First-principles data

1. MnAu$_{12}$Ag$_3$ (P4/mmm), neutral manganese on the gold site (site 3 of 5), 32-atom supercell, referenced to the pure elements: r²SCAN+rVV10 (remark: doubtful: it includes the strain energy of another functional's geometry) formation energy E$_f$ -0.52 eV